Simulation summary

When Zn<sub>3</sub>Pt<sub>2</sub>Pd<sub>2</sub>Sc<sub>2</sub> (space group Cm, #8) is calculated with PET-OMat-S (machine-learned potential), the transverse speed of sound in a polycrystal is 1.989 km/s and the elastic Debye temperature is 264.6 K. When FeIrCaGe<sub>2</sub> (space group I-4m2, #119) is calculated with PBEsol, the transverse speed of sound in a polycrystal is 2.572 km/s and the elastic Debye temperature is 333.1 K. When Sc<sub>2</sub>PN (space group P4/mmm, #123) is calculated with PBEsol, the transverse speed of sound in a polycrystal is 5.032 km/s and the elastic Debye temperature is 674.1 K. When SrCuFeCoF8 (space group Cmm2) is calculated with PET-OMat-S (machine-learned potential), the transverse speed of sound in a polycrystal is 2.353 km/s and the elastic Debye temperature is 325.4 K. When ordered Ta<sub>0.25</sub>Nb<sub>0.75</sub>W<sub>2</sub> (space group Cm, #8) is calculated with r²SCAN, the transverse speed of sound in a polycrystal is 2.740 km/s and the elastic Debye temperature is 358.1 K. We ran MACE-MPA-0 (machine-learned potential) on SnCdZnGeAs<sub>4</sub> (space group P1, #1) and found that its transverse speed of sound in a polycrystal is 1.940 km/s and its elastic Debye temperature is 217.8 K. We ran AM05 on BaSr2SnO (space group P4/mmm) and found that its transverse speed of sound in a polycrystal is 2.570 km/s and its elastic Debye temperature is 275.9 K. When K<sub>3</sub>Cs<sub>3</sub>Te<sub>2</sub>SSe<sub>3</sub> (space group R3, #146) is calculated with SevenNet-0 (machine-learned potential), the transverse speed of sound in a polycrystal is 1.051 km/s and the elastic Debye temperature is 99.72 K. When GaAlY<sub>4</sub>Ca<sub>2</sub>O<sub>2</sub> (space group I4/mmm, #139) is calculated with SevenNet-0 (machine-learned potential), the transverse speed of sound in a polycrystal is 2.925 km/s and the elastic Debye temperature is 351.7 K. We ran MACE-MPA-0+D3(BJ) (machine-learned potential) on ordered Al<sub>0.25</sub>In<sub>0.75</sub>O (space group Amm2, #38) and found that its transverse speed of sound in a polycrystal is 2.151 km/s and its elastic Debye temperature is 280.7 K. When KFr<sub>3</sub>BrCl<sub>3</sub> (space group Amm2, #38) is calculated with PET-MAD-S 1.6+D3(BJ) (machine-learned potential), the transverse speed of sound in a polycrystal is 0.933 km/s and the elastic Debye temperature is 90.03 K. When MoV<sub>3</sub>B<sub>4</sub> (space group Pm, #6) is calculated with SevenNet-0 (machine-learned potential), the transverse speed of sound in a polycrystal is 3.910 km/s and the elastic Debye temperature is 617.3 K.